With PBEsol, we obtain for Hf3Nb2N5 (space group R-3m) a density of states within about 0.2 eV of the Fermi level of 0.357 states/eV per atom.
Calculations on NaCl-type KH with PBEsol yield a Poisson's ratio (Hill average) of 0.199, a longitudinal speed of sound in a polycrystal of 4.432 km/s, a transverse speed of sound in a polycrystal of 2.716 km/s and an elastic Debye temperature of 318.5 K.
With PBEsol, we obtain for PdAu4 (space group C2/m) a volume of 16.5 Å³ per atom.
Calculations on In4P2AsSb (space group Pmm2) (+2.25% uniaxial strain along [010]) with r2SCAN+rVV10 yield an energy relative to the unstrained cell of 3.339 meV/atom and a uniaxial stress, positive in tension of 1.696 GPa.